Ho3InN (space group No. 221); r²SCAN; B0: 98 GPa